Computed values

We ran ωB97M-V//ωB97X-D3(BJ) on the gas-phase dissociation WOF4(OMe2)⁻ → WF4(OMe2) + O⁻ (remark: not checked against measurements) and found that its ΔE$_{diss}$(0 K) is 7.63 eV.
We ran ωB97M-V//ωB97X-D3(BJ) on the gas-phase dissociation styrene⁺ → Ph + C2H3⁺ (remark: not checked against measurements) and found that its ΔE$_{diss}$(0 K) is 5.14 eV.
We ran ωB97M-V//ωB97X-D3(BJ) on the gas-phase dissociation MoCpH(CO)3⁺ → MoH(CO)3⁺ + Cp (remark: not checked against measurements) and found that its ΔE$_{diss}$(0 K) is 4.70 eV.
We ran ωB97M-V//ωB97X-D3(BJ) on the gas-phase dissociation Hacac⁻ → CH3C(OH)CHCO⁻ (rearranged) + CH3 (parent molecule: acetylacetone (enol)) (remark: not checked against measurements; more diffuse functions might bind the anion more; the ion is at best metastable; a dipole-bound anion wouldn't show in this basis) and found that its ΔE$_{diss}$(0 K) is 0.83 eV.
When the dissociation of gaseous SiOBr⁺ into SiBr and O⁺ is calculated with ωB97M-V//ωB97X-D3(BJ) (remark: not checked against measurements), the ΔE$_{diss}$(0 K) is 10.30 eV.
When the gas-phase dissociation TaO(OMe)3⁺ → TaO(OMe)2 + OCH3⁺ (rearranged) is calculated with ωB97M-V//ωB97X-D3(BJ) (remark: not checked against measurements), the ΔE$_{diss}$(0 K) is 2.79 eV.
When the gas-phase dissociation ScH⁺ → Sc⁺ + H is calculated with ωB97M-V//ωB97X-D3(BJ) (remark: not checked against measurements), the ΔE$_{diss}$(0 K) is 2.53 eV.
When the gas-phase dissociation HfCp(NMe2)2⁺ → HfCp(NMe2)⁺ (rearranged) + NMe2 is calculated with ωB97M-V//ωB97X-D3(BJ) (remark: not checked against measurements), the ΔE$_{diss}$(0 K) is 4.20 eV.